LDA gives the Te_S defect in a sheet of InGeS3 (4.17% Te substitution) (remark: doubtful) an electron affinity of 4.81 eV.
r²SCAN predicts that a neutral Cd interstitial in CdHg5STe5 [Cm] (36-atom cell) (remark: doubtful: a label or description may not fit the structure that was computed) has a max. displacement of host atoms of 3.057 Å.
HSE06 predicts that Ti4Zr2CoRh5 [I4/mmm, tetragonal] (remark: doubtful: it includes the strain energy of another functional's geometry) has a ΔH_mix relative to Ti2ZrCo3 (P4/mmm) and Ti2ZrRh3 (P4/mmm) of -83.30 meV per atom.
HSE06 gives Ti3NbRu4 [P4/mmm, tetragonal] a theoretical bandgap energy of 0.00 eV.
r²SCAN+rVV10 predicts that the (101) surface of Sc4TiIn5 [P4/mmm] (9.3 Å film) (remark: doubtful) has a WF of 3.74 eV.
r²SCAN gives the (010) surface of Ru3Pt2Ni [Cm] (5.4 Å film) a total magnetic moment per atom of 0.60 μ_B/atom.
MACE-MPA-0 (machine-learned potential) predicts that Ti4Nb3MoFe4 [P2/m, monoclinic] has a Debye temperature ΘD from the average sound velocity of 338.0 K.
PBE0 predicts that Cs2Rb2TeSSe4 [Cm] has a theoretical bandgap energy of 2.52 eV.
PBEsol gives ScAgZn2 (110) [Fm-3m, cubic] (film thickness 9.0 Å) a surface energy per unit area of 1.33 J m⁻².
PET-OMat-S (machine-learned potential) predicts that Co substituting for Pd (12-fold site) in La3Pd5Si [C2/m] (1 in 20) has a substitutional energy of 1.47 eV.
vdW-DF-C09 predicts that the (010) surface of AgCuAl [P21/m] (6.6 Å film) (remark: doubtful) has a WF of 4.48 eV.
SevenNet-0 (machine-learned potential) predicts that RhCoZnSn [F-43m, cubic] has a cell volume per atom of 14.6 Å³/atom.
r²SCAN+SOC gives the B_Ge defect (site 4 of 6) in SnGe11 [C2, monoclinic] (site fraction 1/22) (remark: doubtful: it includes the strain energy of another functional's geometry) a substitutional energy of 1.48 eV.
HSE06 predicts that KF (110) [Pm-3m, cubic] (film thickness 13.5 Å) has a surface energy per unit area of 0.31 J m⁻².
r²SCAN gives LaCoSb2 (100) [P4/nmm, tetragonal] (film thickness 10.9 Å) a mean nearest-neighbour (NN) spacing of 2.796 Å, a distance between the top and bottom atomic planes of the slab of 9.289 Å and a shortest interatomic distance of 2.451 Å.
r²SCAN gives Hf4Zr2VSb2 [Amm2] a cell volume per atom of 21.3 Å³/atom.
EAM (force field) gives CoPd8 [I4/mmm, tetragonal] a cell volume per atom of 14.4 Å³/atom.
r²SCAN+rVV10 gives the neutral V_Si defect in WMn2Si [P4/mmm, tetragonal] (32-atom supercell) (remark: doubtful: the moment doesn't fit the electron count, so bands are partly filled on this k-mesh) a net spin magnetic moment per cell of 5.037 μ_B and a largest on-site spin moment of 0.893 μ_B.
r²SCAN gives the Sn_Fe defect in ε-FeSi (site fraction 1/16) a unit-cell parameter a of 4.478 Å, an average distance from the dopant site to its 13 nearest neighbors of 2.669 Å and a relative change in volume per atom of 5.204 %.
r²SCAN+SOC predicts that La2PtGa (010) [P21/m, monoclinic] (film thickness 6.5 Å) (remark: doubtful: it includes the strain energy of another functional's geometry) has a surface energy per unit area of 0.99 J m⁻².
HSE06 predicts that TiPSe [Immm, orthorhombic] has a theoretical bandgap energy of 0.00 eV.
BEEF-vdW predicts that a neutral F vacancy in TlNiGaF6 [P312] (27-atom cell) has a theoretical energy separation between the highest filled and lowest empty states of 0.522 eV.
r²SCAN predicts that a neutral O vacancy in Ra2LaOsO6 [Fm-3m] (30-atom cell) (remark: not the ground state) has a net spin magnetic moment per cell of 9 μ_B and a largest on-site spin moment of 1.651 μ_B.
r²SCAN+SOC gives the Bi_Pd defect in PdSe2 [Pa-3, cubic] (site fraction 1/8) a substitutional energy of 1.12 eV.
r²SCAN+rVV10 gives NbW2 (100) [Cmmm, orthorhombic] (film thickness 8.0 Å) a WF of 4.23 eV.
LDA gives TaFe (110) [Pm-3m, cubic] (film thickness 4.3 Å) a surface energy per unit area of 2.48 J m⁻².
TM gives Ni substituting for P (site 2 of 2) in CdP2 [Pna21] (1 in 16) (remark: doubtful: it includes the strain energy of another functional's geometry) a substitutional energy of 1.98 eV.
vdW-DF-cx gives Mn2VS4 [C2/m, monoclinic] a theoretical bandgap energy of 0.00 eV.
HSE06 predicts that TaIr2Cu [I4/mmm] has a N(E) within ~0.4 eV of EF of 0.365 states/eV per atom.
AM05 predicts that I substituting for S (site 1 of 2) in Sc8P3S4O [R-3m] (1 in 8) (remark: doubtful: it includes the strain energy of another functional's geometry) has a substitutional energy of 1.98 eV.
PBEsol+DMFT gives S substituting for O (5-fold site) in KBa3Ru2O9 [P-3m1] (1 in 18) (remark: not the ground state) a largest long-lived d-shell local moment in the paramagnetic state of 2.022 μ_B and a highest instantaneous on-site magnetic moment of the d electrons of 2.450 μ_B.
HSE06 predicts that Au8AgIn2 (001) [Immm, orthorhombic] (film thickness 5.9 Å) has a WF of 4.62 eV.